Simulation summary

a-Ga-Zn-O (cation ratio Ga:Zn = 1:1), H on metal at an O vacancy holding two H (charge 0) by DFT (r2SCAN) (remark: such values missed their lab check, which had only other elements; a learned potential made the glass) => size of the quadrupole coupling C_Q of ²H (mean over 4 sites) 0.060 MHz, size of the quadrupole coupling C_Q of ²H (lowest of 4 sites) 0.042 MHz, size of the quadrupole coupling C_Q of ²H (highest of 4 sites) 0.081 MHz, scatter (1σ) of the size of the quadrupole coupling C_Q of ²H (over 4 sites) 0.019 MHz
underdense amorphous InGaZnO4 of density 5.24 g/cm³, H on metal at an O vacancy holding two H (charge 0) by DFT (r2SCAN) (remark: such values missed their lab check, which had only other elements; a learned potential made the glass; some sites include a lasting rearrangement of the glass) => size of the quadrupole coupling C_Q of ²H (mean over 16 sites) 0.065 MHz, size of the quadrupole coupling C_Q of ²H (lowest of 16 sites) 0.032 MHz, size of the quadrupole coupling C_Q of ²H (highest of 16 sites) 0.085 MHz, scatter (1σ) of the size of the quadrupole coupling C_Q of ²H (over 16 sites) 0.014 MHz
a-InGaZnO (In:Ga:Zn = 2:1:2), H on metal at interstitial H (charge -1) by DFT (r2SCAN) (remark: such values missed their lab check, which had only other elements; a learned potential made the glass; some sites aren't minima in HSE06; some sites include a lasting rearrangement of the glass; most sites probably have a lower form) => size of the quadrupole coupling C_Q of ²H (mean over 16 sites) 0.056 MHz, size of the quadrupole coupling C_Q of ²H (lowest of 16 sites) 0.036 MHz, size of the quadrupole coupling C_Q of ²H (highest of 16 sites) 0.077 MHz, scatter (1σ) of the size of the quadrupole coupling C_Q of ²H (over 16 sites) 0.015 MHz, size of the quadrupole coupling C_Q of ²H (mean over the 3 sites where it's bonded to 2 In) 0.048 MHz, size of the quadrupole coupling C_Q of ²H (mean over the 5 sites where it's bonded to 1 In and 1 Zn) 0.053 MHz
a-InGaZnO (In:Ga:Zn = 5:1:6), H on metal at an O vacancy holding two H (charge 0) by DFT (r2SCAN) (remark: such values missed their lab check, which had only other elements; a learned potential made the glass; some sites include a lasting rearrangement of the glass) => size of the quadrupole coupling C_Q of ²H (mean over 8 sites) 0.056 MHz, size of the quadrupole coupling C_Q of ²H (lowest of 8 sites) 0.037 MHz, size of the quadrupole coupling C_Q of ²H (highest of 8 sites) 0.084 MHz, scatter (1σ) of the size of the quadrupole coupling C_Q of ²H (over 8 sites) 0.017 MHz
a-InGaZnO (In:Ga:Zn = 3:1:1), H on metal at an O vacancy holding two H (charge +2) by DFT (r2SCAN) (remark: such values missed their lab check, which had only other elements; a learned potential made the glass) => size of the quadrupole coupling C_Q of ²H (mean over 4 sites) 0.054 MHz, size of the quadrupole coupling C_Q of ²H (lowest of 4 sites) 0.038 MHz, size of the quadrupole coupling C_Q of ²H (highest of 4 sites) 0.060 MHz, scatter (1σ) of the size of the quadrupole coupling C_Q of ²H (over 4 sites) 0.010 MHz
amorphous In-Ga-Zn oxide (In:Ga:Zn = 1:1:4), H on metal at an O vacancy holding two H (charge +2) by LAK on r2SCAN geometries (remark: such values missed their lab check, which had only other elements; a learned potential made the glass) => size of the quadrupole coupling C_Q of ²H (mean over 4 sites) 0.050 MHz, size of the quadrupole coupling C_Q of ²H (lowest of 4 sites) 0.041 MHz, size of the quadrupole coupling C_Q of ²H (highest of 4 sites) 0.062 MHz, scatter (1σ) of the size of the quadrupole coupling C_Q of ²H (over 4 sites) 0.009 MHz
a-InGaZnO (In:Ga:Zn = 3:1:2), H on metal at an O vacancy holding one H (charge +1) by LAK on r2SCAN geometries (remark: such values missed their lab check, which had only other elements; a learned potential made the glass; some sites aren't minima in HSE06; some sites include a lasting rearrangement of the glass) => size of the quadrupole coupling C_Q of ²H (mean over 19 sites) 0.053 MHz, size of the quadrupole coupling C_Q of ²H (lowest of 19 sites) 0.033 MHz, size of the quadrupole coupling C_Q of ²H (highest of 19 sites) 0.076 MHz, scatter (1σ) of the size of the quadrupole coupling C_Q of ²H (over 19 sites) 0.012 MHz, size of the quadrupole coupling C_Q of ²H (mean over the 4 sites where it's bonded to 2 In) 0.057 MHz, size of the quadrupole coupling C_Q of ²H (mean over the 3 sites where it's bonded to 3 In) 0.044 MHz
Ga2O3 (amorphous), hydroxyl's H at interstitial H (charge -1; with two electrons trapped on metals) by HSE06 on r2SCAN geometries (remark: such values missed their lab check, which had only other elements; a learned potential made the glass; most sites include a lasting rearrangement of the glass; most sites are probably less stable than at charge +1) => size of the quadrupole coupling C_Q of ²H (mean over 16 sites) 0.234 MHz, size of the quadrupole coupling C_Q of ²H (lowest of 16 sites) 0.115 MHz, size of the quadrupole coupling C_Q of ²H (highest of 16 sites) 0.308 MHz, scatter (1σ) of the size of the quadrupole coupling C_Q of ²H (over 16 sites) 0.053 MHz
a-In-Ga-O (cation ratio In:Ga = 1:1), hydroxyl's H at interstitial H (charge +1) by DFT (r2SCAN) (remark: such values missed their lab check, which had only other elements; a learned potential made the glass; some sites include a lasting rearrangement of the glass) => size of the quadrupole coupling C_Q of ²H (mean over 16 sites) 0.226 MHz, size of the quadrupole coupling C_Q of ²H (lowest of 16 sites) 0.123 MHz, size of the quadrupole coupling C_Q of ²H (highest of 16 sites) 0.290 MHz, scatter (1σ) of the size of the quadrupole coupling C_Q of ²H (over 16 sites) 0.046 MHz, size of the quadrupole coupling C_Q of ²H (mean over the 3 sites where its O is bonded to 2 In) 0.241 MHz, size of the quadrupole coupling C_Q of ²H (mean over the 5 sites where its O is bonded to 2 In and 1 Ga) 0.239 MHz
a-Ga-Zn-O (cation ratio Ga:Zn = 1:5), hydroxyl's H at interstitial H (charge +1) by HSE06 on r2SCAN geometries (remark: such values missed their lab check, which had only other elements; a learned potential made the glass; some sites include a lasting rearrangement of the glass) => size of the quadrupole coupling C_Q of ²H (mean over 8 sites) 0.261 MHz, size of the quadrupole coupling C_Q of ²H (lowest of 8 sites) 0.187 MHz, size of the quadrupole coupling C_Q of ²H (highest of 8 sites) 0.299 MHz, scatter (1σ) of the size of the quadrupole coupling C_Q of ²H (over 8 sites) 0.047 MHz
a-Ga-Zn-O (cation ratio Ga:Zn = 5:1), H on metal at an O vacancy holding two H (charge 0) by LAK on r2SCAN geometries (remark: such values missed their lab check, which had only other elements; a learned potential made the glass) => size of the quadrupole coupling C_Q of ²H (mean over 4 sites) 0.083 MHz, size of the quadrupole coupling C_Q of ²H (lowest of 4 sites) 0.071 MHz, size of the quadrupole coupling C_Q of ²H (highest of 4 sites) 0.094 MHz, scatter (1σ) of the size of the quadrupole coupling C_Q of ²H (over 4 sites) 0.012 MHz
amorphous In-Ga-Zn oxide (In:Ga:Zn = 1:3:6), H on metal at an O vacancy holding one H (charge +1) by HSE06 on r2SCAN geometries (remark: such values missed their lab check, which had only other elements; a learned potential made the glass; some sites include a lasting rearrangement of the glass) => size of the quadrupole coupling C_Q of ²H (mean over 12 sites) 0.058 MHz, size of the quadrupole coupling C_Q of ²H (lowest of 12 sites) 0.027 MHz, size of the quadrupole coupling C_Q of ²H (highest of 12 sites) 0.089 MHz, scatter (1σ) of the size of the quadrupole coupling C_Q of ²H (over 12 sites) 0.019 MHz
a-InGaZnO (In:Ga:Zn = 5:1:3), H on metal at an O vacancy holding one H (charge -1; with two electrons trapped on metals) by LAK on r2SCAN geometries (remark: such values missed their lab check, which had only other elements; a learned potential made the glass; most sites may ionize in a larger cell; most sites are probably less stable than at charge +1) => size of the quadrupole coupling C_Q of ²H (mean over 6 sites) 0.067 MHz, size of the quadrupole coupling C_Q of ²H (lowest of 6 sites) 0.036 MHz, size of the quadrupole coupling C_Q of ²H (highest of 6 sites) 0.088 MHz, scatter (1σ) of the size of the quadrupole coupling C_Q of ²H (over 6 sites) 0.022 MHz
a-Ga-Zn-O (cation ratio Ga:Zn = 2:1), H on metal at an O vacancy holding one H (charge -1; with two electrons trapped on metals) by HSE06 on r2SCAN geometries (remark: such values missed their lab check, which had only other elements; a learned potential made the glass; some sites include a lasting rearrangement of the glass; most sites are probably less stable than at charge +1) => size of the quadrupole coupling C_Q of ²H (mean over 6 sites) 0.070 MHz, size of the quadrupole coupling C_Q of ²H (lowest of 6 sites) 0.052 MHz, size of the quadrupole coupling C_Q of ²H (highest of 6 sites) 0.093 MHz, scatter (1σ) of the size of the quadrupole coupling C_Q of ²H (over 6 sites) 0.015 MHz
a-In-Ga-O (cation ratio In:Ga = 3:1), hydroxyl's H at interstitial H (charge +1) by DFT (r2SCAN) (remark: such values missed their lab check, which had only other elements; a learned potential made the glass; some sites aren't minima in HSE06; some sites include a lasting rearrangement of the glass) => size of the quadrupole coupling C_Q of ²H (mean over 16 sites) 0.232 MHz, size of the quadrupole coupling C_Q of ²H (lowest of 16 sites) 0.141 MHz, size of the quadrupole coupling C_Q of ²H (highest of 16 sites) 0.288 MHz, scatter (1σ) of the size of the quadrupole coupling C_Q of ²H (over 16 sites) 0.040 MHz, size of the quadrupole coupling C_Q of ²H (mean over the 4 sites where its O is bonded to 2 In and 1 Ga) 0.215 MHz, size of the quadrupole coupling C_Q of ²H (mean over the 9 sites where its O is bonded to 3 In) 0.230 MHz